Simulation summary

Formula, Space group, Method, Lowest zone-centre optic mode frequency (negative when imaginary) [cm^-1]
La2 O5 Sr2, "Cmce, no. 64", PBEsol, 61.53
Al1 Sb1 Te1 Zn1, "R3m, no. 160", PBEsol, 43.79
Mo3 V1, "Fm-3m, no. 225", PET-OMat-S (machine-learned potential), 214.9
Rh4NiIn5, P4/mmm, PBEsol, 52.56
Co1 Rh2, "P-3m1, no. 164", PET-OMat-S (machine-learned potential), 70.35
Ni5 P1 Pt6, "Immm, no. 71", PBEsol, 62.97
S4 Sn1 V1, "P21/c, no. 14", PBEsol, 43.13
Cu2 Nb1, "P63/mmc, no. 194", PBEsol, 99.14